First-principles data

| Compound | Space group | Method | D(E_F) [per eV per atom] |
|---|---|---|---|
| Ge3InPd4Y2 | #115 | DFT-r2SCAN | 0.49 |
| C2N3Sc8 | #12 | DFT-r2SCAN | 0.31 |
| Ag3Cl8Pt | #21 | r2SCAN+rVV10 | 0.46 |
| CdGa2LiPt2 | #164 | DFT-r2SCAN | 0.27 |